First-principles data

r²SCAN+rVV10 predicts that the band of the O-H stretch of hydrogen-bonded OH bonded to Si (one mode per cell) at the reacting site before the step Zn-O-H* + Hf(NMe2)4 → Zn-O-Hf(NMe2)3* + HNMe2 (earlier: ZnMe2 binds at O-H and loses Me as CH4, then H2O replaces the grafted group's Me with OH, releasing CH4) on α-cristobalite SiO2(101) with 4.9 single silanols per nm² (1.6 nm² cell) has a ⟨d⟩ of the stretching bonds of 1.002 angstrom, a longitudinal Cartesian force constant between the bonded atoms of 32.2 eV/Å² and a H-bond length d(H···O) of 1.62 angstrom. r²SCAN+rVV10 gives a short-circuited CoSi2(001)/Hf0.5Zr0.5O2(001)/CoSi2(001) capacitor with a ferroelectric Pca2_1 film and Si-terminated electrodes (8 cation planes thick, ordered alloy, fluorite-type CoSi2 strained to fit the film, abrupt single-domain model, polarization counted from cubic fluorite, with 1/2 F added for each outermost cation at its top interface, polarized away from the top interface) (remark: not checked against measurements; the electrode is strained by up to 5.1%; an electrode reconstructed) a Δ(E_CBM − E_F) at the top interface relative to the stoichiometric termination of 0.00 eV. r²SCAN predicts that an O atom (bonded to 3 Ga; 3.65 Å from the defect) at interstitial H (charge -1; as H on metal; nearest metals Ga at 1.5 Å, Ga at 2.7 Å, Ga at 2.9 Å, In at 3.2 Å and Ga at 3.3 Å) in amorphous In-Ga oxide (In:Ga = 1:5) (remark: not checked against measurements; a learned potential made the glass; usually not the lowest form at this charge; includes a lasting rearrangement of the glass; without the cell's charged background, about 0.2 eV higher per unit of positive charge; with the core hole its sign may differ) has an O 1s BE shift (initial state only) vs. mean O BE of the defect-free film of 0.04 eV and an initial-state contribution to the O 1s binding energy shift, referenced to the same atom with no defect present of -0.58 eV. transition-state theory on RPBE//r²SCAN+rVV10 predicts that the etch step (*N)(*O)2Si(NH2) + HF(g) + NH3(g) → (*O)2SiF(NH2) + *NH + NH3(g) (HF breaking the Si-N back bond, with NH3 as the proton's relay) on a-Si2N2O (1.7 NH2 nm⁻², 3.4 OH nm⁻², 3.4 NH nm⁻²) (at the Si that starts bonded to O at 1.63, O at 1.64, N at 1.71 and N at 1.72 Å, whose 1.72 Å bond breaks, 1.18 nm² cell) (remark: r2SCAN+rVV10 missed its lab check on barriers; a higher saddle may lie on the way; a proton is already shared or passed in the adsorbed state; its edge-sharing tetrahedra may be unusually reactive; one patch of a glass that a learned potential made; one site of one small amorphous model; other bonds change too; the surface is metastable, as it has a lower form) has a log₁₀ of the surface reaction rate constant k (s⁻¹) from the adsorbed state at 25 °C of -9.5, a log₁₀ of the surface reaction rate constant k (s⁻¹) from the adsorbed state at 250 °C of 0.4 and a log₁₀ of the surface reaction rate constant k (s⁻¹) from the adsorbed state at 600 °C of 5.8. HSE predicts that a Mg–vacancy defect pair (Mg_Hf–V_O) in HfO2 in Pca21 (charge -1, spin 1/2, on the O site with 3 Hf at a mean 2.10 Å, about C1 symmetry, nucleus: O with 3 Hf at 2.06 to 2.15 Å and 1 Mg at 2.47 Å, 4.18 Å from the atom with the most spin) (remark: the electron may be partly the host's own) has a ¹⁷O isotropic hyperfine coupling constant of -14.9 MHz, a uniaxial hyperfine constant b of the oxygen-17 nucleus (A∥ = a + 2b) of -1.72 MHz, a ¹⁷O nuclear quadrupole coupling e²Qq/h of -1.22 MHz, a quadrupolar asymmetry parameter η_Q of 0.66, a site spin magnetisation (Voronoi-cell integration) of 0.026 electrons and a l = 0 projected spin population in the atom's PAW sphere of 0.002 electrons. transition-state theory on r²SCAN+rVV10 predicts that the etch step CH3F(g) → CH (on 2 Al and 2 Ru) + F (on 1 Al) + 2 H (each on 1 Al and 2 Ru) (CH3F breaking its C-F bond) on clean RuAl(110) slab (1.00 nm² cell) (remark: not checked against measurements; other bonds change too; r2SCAN+rVV10's magnetism here may be an artefact; the saddle may be that of another motion) has a log10 of the pseudo-first-order rate constant in s⁻¹ per free site, from the gas at 1 Torr and 25 °C of 1.4, a log10 of the pseudo-first-order rate constant in s⁻¹ per free site, from the gas at 1 Torr and 250 °C of 2.0, a log10 of the pseudo-first-order rate constant in s⁻¹ per free site, from the gas at 1 Torr and 600 °C of 2.6, a log10 k (k in s⁻¹) at 25 °C, starting from the adsorbed state of 5.6, a log10 k (k in s⁻¹) at 250 °C, starting from the adsorbed state of 8.5 and a log10 k (k in s⁻¹) at 600 °C, starting from the adsorbed state of 10.1. HSE06 on r²SCAN geometries gives a Zn atom (neighbours O at 1.88, 1.90 and 1.91 Å; nearest metal Zn at 2.70 Å; 2.88 Å from the defect) at interstitial H (charge +1; as a hydroxyl; nearest metals Zn at 2.5 Å, Zn at 2.5 Å, In at 2.6 Å, Zn at 2.9 Å and Zn at 2.9 Å) in amorphous ternary oxide containing indium and zinc in a mole ratio of 1 to 1 (remark: such values missed their lab check; a learned potential made the glass) a ⁶⁷Zn quadrupolar coupling constant C_Q of 54.7 MHz and a η_Q of 0.11. LAK ΔSCF on r²SCAN geometries gives a Ga atom (neighbours O at 1.85, 1.89, 1.92, 2.03 and 2.30 Å; nearest metal Ga at 2.92 Å) in amorphous indium gallium zinc oxide with an atomic ratio of In:Ga:Zn = 1:2:1 (defect-free, quenched sample 8) (remark: not checked against measurements; a learned potential made the glass) a Ga 2p core-level binding energy shift relative to the Ga average in the defect-free film of 0.31 eV. PBEsol on rescaled r²SCAN geometries gives an isolated 3.03 nm thick (10-10) slab of WC in P-6m2 (24 atomic layers, unlike faces with the top one C-terminated, 300 K, current along [0001]) (remark: not checked against measurements; functionals differ widely on its moments) a ballistic-limit G/W (chemical potential shift Δμ = -0.2 eV) of 16.6 G₀/nm, a ballistic-limit G/W (chemical potential shift Δμ = -0.1 eV) of 16.3 G₀/nm, a ballistic-limit G/W (chemical potential shift Δμ = +0.1 eV) of 16.0 G₀/nm and a ballistic-limit G/W (chemical potential shift Δμ = +0.2 eV) of 14.6 G₀/nm. G0W0@ωB97X-D3(BJ)//ωB97X-D3(BJ) predicts that gaseous AlCl(NiPr2) (name: chloro(diisopropylamido)aluminium) (remark: not checked against measurements) has a binding energy of occupied level 1 counted down from the HOMO, degenerate levels counted once of 8.2 eV, a binding energy of occupied level 2 counted down from the HOMO, degenerate levels counted once of 8.6 eV, a binding energy of occupied level 3 counted down from the HOMO, degenerate levels counted once of 11.1 eV, a binding energy of occupied level 4 counted down from the HOMO, degenerate levels counted once of 11.7 eV, a binding energy of occupied level 5 counted down from the HOMO, degenerate levels counted once of 11.8 eV and a binding energy of occupied level 6 counted down from the HOMO, degenerate levels counted once of 12.1 eV. r²SCAN ΔSCF on r²SCAN+rVV10 geometries predicts that an O atom (bonded to H and C, and to Al of the surface; donating an H bond to F) of intact adsorbed EtOH on AlN(0001) with 0.75 F per top-layer Al atom (coverage 1.00 per nm²) (remark: its lab check passed, but had no case like this; the slab has an unscreened polarization field; the slab's own field lowers the top's lines by roughly 0.55 eV against the substrate's; a bond of the surface opens) has an O 1s BE (vs. E_vac of the adsorbate-free surface, one-point calibration to experiment) of 539.83 eV. r²SCAN with half a core hole gives the O atom (of those within 4 Å) whose 1s level changes most at an O vacancy (charge +2) in amorphous ternary oxide containing indium and gallium in a mole ratio of 1 to 2 (remark: such values missed their lab check; a learned potential made the glass; some sites include a lasting rearrangement of the glass) a site-averaged oxygen K-edge X-ray absorption onset for the 6 atoms bound to 2 indium and 2 gallium (taken at 0.25 Mb after 1 eV broadening and calibration to the experimental peak of ZnO) of 532.12 eV, a site-averaged oxygen K-edge X-ray absorption onset for the 16 atoms bound to 1 indium and 2 gallium (taken at 0.25 Mb after 1 eV broadening and calibration to the experimental peak of ZnO) of 532.25 eV, a center of gravity of the O K-edge absorption from 528 to 548 eV (mean of 37 sites, 1 eV broadening, energy scale calibrated to the measured ZnO peak) of 538.96 eV, an O K-edge XANES centroid energy (min. of 37 sites, range 528–548 eV, broadening 1 eV, calibrated to the expt. ZnO peak) of 538.24 eV, an O K-edge XANES centroid energy (max. of 37 sites, range 528–548 eV, broadening 1 eV, calibrated to the expt. ZnO peak) of 539.52 eV and a 1σ of the O K-edge XANES centroid (N = 37 sites) of 0.34 eV. GGA-PBEsol gives a lone iridium adatom at a B step on Ir(111) whose edge has zinc in every second site (remark: the same calculation in r2SCAN+rVV10 missed its lab check on barriers; the adatom is metastable, as it's lower once it enters or rearranges the surface; the added element's arrangement is assumed) a step-descent barrier by exchange, from the upper step edge of 0.552 eV and a saddle-point energy for step descent by exchange relative to the terrace-diffusion saddle point of -0.162 eV. LAK on r²SCAN geometries gives an O atom (neighbours Zn at 1.89 Å (which has 4 O), Zn at 1.93 Å (4 O), Zn at 1.98 Å (4 O), Zn at 2.07 Å (4 O); 3.54 Å from the defect) at an O vacancy holding two H (charge 0; as two H on metals; the missing O was bonded to 1 Ga and 3 Zn; nearest metals Ga at 1.8 Å, Zn at 2.1 Å, Zn at 2.2 Å, Zn at 3.1 Å and Zn at 3.2 Å) in amorphous ternary oxide containing gallium and zinc in a mole ratio of 1 to 2 (remark: such values missed their lab check; a learned potential made the glass; includes a lasting rearrangement of the glass) a C_Q(¹⁷O) of 1.86 MHz and a η_Q of 0.72. rev-vdW-DF2 predicts that an ordered monolayer of the carboxylic acid C7H6O2 (R-COOH → RCOO* + ½ H2, R = phenyl) on clean Rh(111) (4.6 molecules per nm², 2 per cell) has an average number of molecule–surface bonds of 2 per molecule and a mean molecule–substrate oxygen–rhodium bond distance of 2.08 angstrom. DD-PBE0 on HSE06 geometries predicts that a Zn–Ni defect pair (Zn_Si–Ni_i) in Si-I (charge -1, spin 1/2, about Cs symmetry, nucleus: Si with 4 Si at 2.36 Å, 5.88 Å from the atom with the most spin, mean of 2 alike) (remark: the isotropic part lacks core polarization) has an isotropic hyperfine constant a(²⁹Si) of -17.0 MHz and a ²⁹Si dipolar hyperfine coupling T (A∥ = a_iso + 2T) of -2.56 MHz. r²SCAN on r²SCAN+rVV10 geometries gives a surface O atom (bonded to H and Al, and to Mg of the adsorbate; 0.2 Å below the adsorbate-free surface's top heavy atom) beside adsorbed MgCp2 (with a ligand detached from its metal) on amorphous Al2O3 bearing 7.2 OH groups per square nanometer (coverage 0.90 per nm²) (remark: one small patch, and a learned potential made the glass; the surface is metastable, as it has a lower form; partly dissociated, with a bond stretched by over 18%; a bond of the surface opens) a Bader charge on O in the ground state of -1.49 e and a final-state partial charge on O from Bader analysis, including the charge of the core hole of -0.90 e. TASK on r²SCAN geometries gives F-43m AlAs containing 6.8×10²⁰ cm⁻³ of Te_As defects (3.12% of As sites) (periodic array of neutral dopants, at the undoped r2SCAN lattice, no spin-orbit coupling) (remark: not checked against measurements) a Fermi energy E_F above the conduction-band minimum (CBM) of 0.330 eV. PBEsol on HSE06 geometries gives a C–Si defect pair (C_O–Si_Zr) in baddeleyite (ZrO2) (charge -1, spin 1/2, on the O site with 4 Zr at a mean 2.21 Å, about C1 symmetry, nucleus: O with 3 Zr at 2.07 to 2.13 Å, 2.58 Å from the atom with the most spin) (remark: this charge is never the stable one) a ¹⁷O isotropic hyperfine coupling constant of -21.6 MHz, a uniaxial hyperfine constant b of the oxygen-17 nucleus (A∥ = a + 2b) of -13.4 MHz, a ¹⁷O nuclear quadrupole coupling e²Qq/h of 1.14 MHz and a site spin magnetisation (Voronoi-cell integration) of 0.089 electrons. LC-ωPBE-D3(BJ)/SMD//B3LYP-D4 gives the aqueous reaction C2H8O2Si2 (SMILES C[Si]1(C)O[SiH2]O1) + HF → SiF(CH3)2(OSiH2OH) (undissociated molecules at 1 mol/L in pure water, no explicit solvent) (remark: checked against only a few measurements; the continuum hydrates HF too weakly) a Gibbs free energy change for the reaction at 25 °C of -116.0 kJ mol⁻¹. r²SCAN ΔSCF on r²SCAN+rVV10 geometries predicts that a surface Ti atom (bonded to H and 8 Si, and to Si of the adsorbate; 0.1 Å above the adsorbate-free surface's top heavy atom) beside intact adsorbed SiH3(NiPr2) on clean C54-TiSi2(001) (coverage 0.64 per nm²) (remark: its lab check passed, but had no case like this; the thin slab distorts; the surface is metastable, as it has a lower form; a bond of the surface opens) has a Ti 2p3/2 binding energy shift relative to the substrate peak of 0.51 eV, a Ti 2p3/2 core-level shift excluding final-state screening, relative to the same line of the substrate of 0.75 eV and a relaxation contribution to the Ti 2p3/2 chemical shift with respect to the substrate peak of -0.24 eV. r²SCAN gives He at a vacancy trap on the Ta sublattice of Ta2N in P-31m (He next to 3 N) (remark: rough, from a coarse k-mesh) a relaxation volume of -2.3 Å³. LAK on r²SCAN geometries gives an In atom (bonded to 6 O; to 5 O without the defect; 3.02 Å from the defect) at interstitial H (charge -1; as a hydroxyl; nearest metals In at 2.6 Å, In at 3.0 Å, In at 3.0 Å, In at 3.3 Å and In at 3.3 Å) in amorphous ternary oxide containing indium and zinc in a mole ratio of 5 to 1 (remark: such values missed their lab check, which had only other elements; a learned potential made the glass; the structure isn't a minimum in HSE06; it may ionize in a larger cell; metals trap two of the electrons, and in HSE06 such forms are almost never as stable as charge +1; includes a lasting rearrangement of the glass) an indium-115 quadrupolar coupling C_Q of -244 MHz. r²SCAN predicts that an O atom (bonded to 4 In; 3.28 Å from the defect) at interstitial H (charge -1; as H on metal; nearest metals In at 1.8 Å, In at 2.0 Å, Ga at 2.4 Å, Ga at 3.3 Å and Ga at 3.6 Å) in amorphous In-Ga oxide (In:Ga = 2:1) (remark: not checked against measurements; a learned potential made the glass; usually not the lowest form at this charge; without the cell's charged background, about 0.2 eV higher per unit of positive charge; with the core hole its sign may differ) has an O 1s BE shift (initial state only) vs. mean O BE of the defect-free film of 0.16 eV and an initial-state contribution to the O 1s binding energy shift, referenced to the same atom with no defect present of -0.18 eV.